In3P2Sb (space group P3m1) | DFT (PBEsol) | softest optical mode frequency at q = 0 (negative if unstable) 31.39 cm^-1
RuCoVSi6 (space group P3m1) | PET-OMat-S (machine-learned potential) | softest optical mode frequency at q = 0 (negative if unstable) 110.2 cm^-1
ordered Ga0.5Al0.5Sb (space group P3m1) | DFT (PBE) | softest optical mode frequency at q = 0 (negative if unstable) 42.58 cm^-1
KGaSnO4 (space group P63) | DFT (PBEsol) | softest optical mode frequency at q = 0 (negative if unstable) -94.24 cm^-1 | mean clamped-ion dielectric constant 3.157 | n∞ (orientational average) 1.777 | Δn (ne − no) -0.034
CdPbSe2 (space group P3m1), in the CdHgSe2 lattice | DFT (PBEsol) | softest optical mode frequency at q = 0 (negative if unstable) -32.06 cm^-1
Sr2ScNbO6 (space group Pmm2) | MACE-MPA-0 (machine-learned potential) | softest optical mode frequency at q = 0 (negative if unstable) -115.4 cm^-1
Sr2NbPbO6 (space group P4/mmm) | DFT (PBE) | softest optical mode frequency at q = 0 (negative if unstable) -206.4 cm^-1
zinc tin phosphide (space group P-4m2) | optB88-vdW | softest optical mode frequency at q = 0 (negative if unstable) 84.22 cm^-1